GeAsSe (space group Pnna), interstitial Li
functional: r2SCAN+rVV10
remark: this charge state isn't settled
distance from the Li atom to its nearest neighbour, Se (charge +1): 2.52 Å
distance from the Li atom to its nearest neighbour, Se (charge -1): 2.53 Å

gaseous NbF5(CO), name: carbonylpentafluoroniobium
functional: G0W0@ωB97X-D3(BJ)//ωB97X-D3(BJ)
remark: not checked against measurements
binding energy of occupied level 7 (counted from the highest, with levels of like energy grouped): 17.9 eV
binding energy of occupied level 8 (counted from the highest, with levels of like energy grouped): 18.1 eV
binding energy of occupied level 9 (counted from the highest, with levels of like energy grouped): 18.4 eV
binding energy of occupied level 10 (counted from the highest, with levels of like energy grouped): 21.2 eV
binding energy of occupied level 11 (counted from the highest, with levels of like energy grouped): 35.8 eV
binding energy of occupied level 12 (counted from the highest, with levels of like energy grouped): 37.1 eV

CuAl2 (space group I4/mcm), randomly placed Re atoms on Cu sites, 11.9 per 100 lattice sites, or 36% of the Cu sites, atoms at rest, averaged over directions
functional: r2SCAN + Kubo-Greenwood on PBEsol geometries
remark: not fully relaxed
residual resistivity: 105 μΩ cm
residual resistivity per defect concentration: 8.8 μΩ cm per % of sites

a free-standing (111) film of 5 cation layers cut from polar orthorhombic (Pca21) Hf0.5Zr0.5O2, polar axis c, Hf and Zr in alternate planes, with 1 × (O replaced by N on the positive face and H⁺ added on the negative face) per 45 Å² cell
functional: LDA on r2SCAN+rVV10 geometries
remark: not checked against measurements
energy change from the bare film (per pair of charges put on the faces, taking up NH3 and giving off H2O, negative if favorable): 0.444 eV

reaction MoOCl4(g) + 4/7 (CH3)2NNH2(g) → Mo(s) + 4/7 HCN(g) + 4/7 CO(g) + 2/7 N2(g) + 3/14 O2(g) + 4 HCl(g)
functional: CCSD(T) with measured sublimation enthalpies
reaction enthalpy at 298 K: 1.26 eV

α-quartz SiO2 (space group P3221), Al on Si's site next to S on O's site, charge 0, spin 1/2, about C1 symmetry, nucleus: Al with 3 O at 1.69 to 1.71 Å and 1 S at 2.33 Å, part of the defect, 2.33 Å from the atom with the most spin
functional: HSE06
remark: the isotropic part lacks core polarization
principal ²⁷Al hyperfine value (smallest in size): -13.3 MHz
principal ²⁷Al hyperfine value (middle in size): -13.6 MHz
principal ²⁷Al hyperfine value (largest in size): -13.9 MHz

aqueous [PtCl2(OH)2(H2O)2]/[PtCl2(OH)2]²⁻ couple, [PtCl2(OH)2(H2O)2] + 2 e⁻ ⇌ [PtCl2(OH)2]²⁻ + 2 H2O
functional: LC-ωPBE-D3(BJ)/SMD//B3LYP-D4 with no outer waters and a literature proton hydration energy
remark: the same calculation in ωB97M-V/SMD missed its lab check; the method's mean absolute error on like measurements is 0.44 V
standard reduction potential vs SHE: 0.69 V

w-AlN, substitutional P on the Al site (P_Al), μ_tot(q = -3) = 1 μB, μ_tot(q = -4) = 0 μB
functional: r2SCAN
remark: one charge is never the lowest (negative U); an unsure charge correction; one charge would lose its carrier to a band; such barriers missed their lab check, and real ones can be far lower
classical capture barrier from the configuration-coordinate curves (electron capture at charge -3): 0.24 eV
Marcus capture barrier (electron capture at charge -3): 0.24 eV

tungstenite (WS2) (space group #194), H–Nb defect pair (H_i–Nb_W), 2H polytype, at the measured lattice, charge 0, C2v symmetry, local vibrational mode: the 4th highest of 5, mostly of atoms other than the defect's H, in a phonon gap
functional: r2SCAN
remark: its lab check passed, but had no case like this
harmonic wavenumber: 228 cm-1

an extra Au atom in amorphous WSi2, relaxed from the largest voids, mean over sites
functional: r2SCAN
remark: a learned potential made the glass
Bader charge of Au (at the easiest hop's saddle): -1.01 e
Bader volume of Au (at the easiest hop's saddle): 20.5 Å³
magnetic moment of Au (at the easiest hop's saddle): 0 μB
distance from Au to its nearest atom (at the easiest hop's saddle): 2.39 Å

periclase (MgO), Ti–Na defect pair (Ti_Mg–Na_Mg), charge 0, spin 1/2, about Cs symmetry, nucleus: Ti with 6 O at 1.98 to 2.12 Å, part of the defect and with the most spin
functional: HSE06
remark: transition-metal guests' couplings missed their lab check; much of the isotropic part may be the PAW potential's error; the orbital term is left out, and may be large
principal ⁴⁷Ti hyperfine value (smallest in size): 26.1 MHz
principal ⁴⁷Ti hyperfine value (middle in size): 26.1 MHz
principal ⁴⁷Ti hyperfine value (largest in size): 78.8 MHz
core-polarization part of the isotropic ⁴⁷Ti hyperfine coupling: 60.0 MHz

WO3 (amorphous), reaction W-O + H2S → W-SH + H-O of one molecule with one W-O bond, attack on W bonded to 6 O, cleaving one typical 1.93 Å bond to O that bridges 2 W at 109°
functional: rev-vdW-DF2 on r2SCAN+rVV10 geometries
remark: not checked against measurements; a learned potential made the glass; its cells are open ones, with large voids; the search is unsure in glasses with a metal
energy of the molecule beside the bond before it reacts (relative to the free gas and the empty glass): -0.46 eV